First-principles data

crystal, symmetry, system, theory, remark, result
Si3C2Ge, Cm, at 6 GPa, GGA-PBE, -, DOS within ~0.4 eV of E_F 0.178 states/eV per atom
MnP-type ZrTe, Pnma, -, GGA-PBEsol, -, DOS within ~0.4 eV of E_F 0.499 states/eV per atom
trigonal CrTiVN₃, P-3m1, in the CrTiNbN₃ lattice, LDA, -, DOS within ~0.4 eV of E_F 0.711 states/eV per atom; spin polarisation near the Fermi level 7.73 %; highest spin moment of any atom 1.935 μB
monoclinic SnGe₂Si, Cm, "R3m ordering, 25% unlike pairs", revTPSS, -, DOS within ~0.4 eV of E_F 0.062 states/eV per atom
trigonal HfTaMoC₃, P-3m1, -1.5% [11-20] uniaxial strain, r²SCAN, -, DOS within ~0.4 eV of E_F 0.330 states/eV per atom; strain-induced change in total energy 4.042 meV per atom; applied uniaxial stress (σ > 0 for tension) -7.544 GPa
orthorhombic SrLaCuO₄, Cmmm, (001) in-plane biaxial strain of -1.6%, LDA+U, -, DOS within ~0.4 eV of E_F 0.262 states/eV per atom
TaWMoAs3, P-6m2, -, GGA-PBEsol, -, DOS within ~0.4 eV of E_F 0.473 states/eV per atom
klockmannite CuSe, P63/mmc, -, LDA, -, DOS within ~0.4 eV of E_F 0.331 states/eV per atom
CuFe5Se6, P-3m1, -1% uniaxial strain along [11-20], GGA-PBEsol, -, DOS within ~0.4 eV of E_F 0.956 states/eV per atom; spin polarisation near the Fermi level -17.29 %; highest spin moment of any atom 2.140 μB; strain-induced change in total energy 0.480 meV per atom; applied uniaxial stress (σ > 0 for tension) -1.152 GPa
monoclinic Nb₂TiN₃, P2/m, -, WC, -, DOS within ~0.4 eV of E_F 0.476 states/eV per atom
trigonal Ta₂Nb₅VN₈, P3m1, at a pressure of 9 GPa, r²SCAN, -, DOS within ~0.4 eV of E_F 0.327 states/eV per atom
monoclinic TaNbC₂, Pm, -, r²SCAN, -, DOS within ~0.4 eV of E_F 0.418 states/eV per atom
Sr3Sn2Te7, I4/mmm, at 2 GPa, GGA-PBEsol, doubtful, DOS within ~0.4 eV of E_F 0.361 states/eV per atom
Ni5CuSe6, R-3, -, LDA, -, DOS within ~0.4 eV of E_F 0.633 states/eV per atom
tetragonal TiNbCuRuAl₄, P-4m2, +1.5% [100] uniaxial strain, GGA-PBE, -, DOS within ~0.4 eV of E_F 0.647 states/eV per atom; strain-induced change in total energy 1.096 meV per atom; applied uniaxial stress (σ > 0 for tension) 1.626 GPa
tetragonal TaNbRu₂, P4mm, (110) in-plane biaxial strain of +1.5%, r²SCAN, -, "DOS within ~0.4 eV of E_F 0.745 states/eV per atom; average in-plane normal stress (+ tensile, − compressive) 4.580 GPa"
tetragonal TiV₄Si₃, I4/mcm, (001) in-plane biaxial strain of -1.2%, r²SCAN, "doubtful: the average over energy may be far from the value at the Fermi level itself, and can even change the other way", DOS within ~0.4 eV of E_F 0.779 states/eV per atom
InLiO, P4/mmm, -, GGA-PBE, -, DOS within ~0.4 eV of E_F 0.164 states/eV per atom
rhombohedral Hf₇CN₆, R-3m, (0001) in-plane biaxial strain of +2%, GGA-PBEsol, -, "DOS within ~0.4 eV of E_F 0.286 states/eV per atom; strain-induced change in total energy 13.69 meV per atom; average in-plane normal stress (+ tensile, − compressive) 9.582 GPa"
orthorhombic WFe, Cmmm, "+2% strain along [001], no Poisson relaxation", GGA-PBEsol, -, DOS within ~0.4 eV of E_F 0.806 states/eV per atom; highest spin moment of any atom 1.988 μB; strain-induced change in total energy 5.743 meV per atom; applied uniaxial stress (σ > 0 for tension) 6.977 GPa
trigonal K₄Ga₄SSe₇, P3m1, -, r2SCAN+D3(BJ), -, DOS within ~0.4 eV of E_F 0.924 states/eV per atom
Nb2Mo2Se5Te3, Pm, -, LDA, -, DOS within ~0.4 eV of E_F 0.413 states/eV per atom
hexagonal AlWN₂, P-6m2, -, rSCAN, -, DOS within ~0.4 eV of E_F 0.346 states/eV per atom
trigonal W₂Ti₂C₃Si, P-3m1, -, GGA-PBEsol, -, DOS within ~0.4 eV of E_F 0.400 states/eV per atom